Computed values

Formula & Case & Functional & Remark & Result \\
\hline
the second transition state in the aqueous cleavage of the Si-Cl bond of Si(SiH3)3-Cl (a cluster model of silicon after a halogen's etch) by acid hydrolysis with H3O⁺ & 3 further explicit waters, etchant at 1 mol/L, associative path; at this point: Si-Cl breaks and H transfer & B3LYP-D4/C-PCM & - & d(Si–Cl) for the bond to the leaving group 3.052 angstrom; magnitude of the imaginary wavenumber 539 cm^-1 \\
Si dangling bond (Ge, O, Si back bonds) near the interface in HfO₂/SiO₂/Si₀.₇₅Ge₀.₂₅(001) strained to match Si & 0.6 Å into the Si0.75Ge0.25 from interface 1, the upper (001) face of Si0.75Ge0.25 against SiO2, total charge 0, reaction: Si-H + H′2 → Si-H′ + HH′ & r2SCAN meta-GGA & one path at one site in one model; the same calculation in HSE06 missed its lab check & E(initial) w.r.t. isolated passivated site (q = 0) + gas-phase H₂ 0.56 eV; energy of the final configuration relative to an isolated uncharged passivated centre and one H₂ molecule in vacuum 0.22 eV \\